DFT-PBEsol gives ordered SnSe₀.₈Te₀.₂ (space group #12) (at 0.5 gigapascals) a cell volume per atom of 27.0 Å^3/atom. HSE06@PBE predicts that SrZrO₂ (space group #160) has a calculated bandgap energy of 0.90 eV. PBE0@PBE predicts that CdGe₂I₆ (space group #164) (+2% (0001) biaxial strain) has a calculated direct band gap of 3.374 eV. DFT-PBEsol gives monoclinic Gd2O3 (space group C2/m) (-3.6% biaxial strain in the (001) plane, other dimensions held) an avg. NN distance r_NN of 2.217 angstrom, a shortest Gd–neighbor distance in the first coordination shell of 2.149 angstrom and a maximum first-shell Gd–neighbour separation r_max of 2.635 angstrom. DFT-PBE predicts that GeSi5C6 (space group P3m1) (at 2 GPa) has an orientationally averaged effective hole mass (harmonic average) of 0.611 m_0. PBE+U gives Ni₂Ta₂O₇ (space group #46) a largest local spin magnetic moment μ_spin of 1.800 Bohr magnetons. DFT-PBEsol gives LiCu₄PSb₂ (space group #123) (in the unit cell of LiCu₄PAs₂) an avg. NN distance r_NN of 2.305 angstrom and a mean bond length between the Sb site and its 5 nearest neighbours of 2.497 angstrom. DFT-PBEsol predicts that Ba2FeTaO6 (space group P4/mmm) (remark: not the ground state) has a formation energy from the elements of -2.69 eV per atom. vdW-DF-cx gives aluminum telluride (space group #9) a calculated bandgap energy of 1.33 eV. In the lab, Al2Te3 (phase not stated) shows a band gap of 2.5 eV. DFT-PBE predicts that In4SbP3 (space group P-43m) has a cell volume per atom of 28.8 Å^3/atom. DFT-PBEsol gives GdLaAg₄Sn₄ (space group #99) (+2% (110) biaxial strain) (remark: doubtful) an electronic density of states near the Fermi level (within about 0.2 eV) of 0.597 states/eV per atom and a spin polarization near the Fermi level of -36.50 %. WC gives hcp Sc (space group P63/mmc) an electronic density of states near the Fermi level (within about 0.2 eV) of 1.914 states/eV per atom and a Fermi-surface average of v_F of 2.448 10⁵ m/s. MACE-MPA-0 (machine-learned potential) predicts that Au₄CuAl₅ (space group #187) (remark: doubtful: it relaxed to a cell whose proportions differ from the given one's by over 8%) has a Voigt–Reuss–Hill shear modulus of 17.35 GPa, a Young's modulus E in the Hill approximation of 48.96 GPa, an elastic constant C11 of 101.4 GPa, an elastic constant C12 of 78.47 GPa, an elastic constant C13 of 116.8 GPa and an elastic constant C33 of 181.4 GPa. DFT-PBEsol predicts that L12 TaIr₃ has an electronic density of states near the Fermi level (within about 0.2 eV) of 0.378 states/eV per atom and a Fermi-surface average of v_F of 5.854 10⁵ m/s. SevenNet-0 (machine-learned potential) gives CsCdI3 (space group Pm-3m) a formation energy from the elements of -1.09 eV per atom. SCAN gives ZnHgSSe (space group #25) (-1.5% (001) biaxial strain) a calculated direct band gap of 0.374 eV.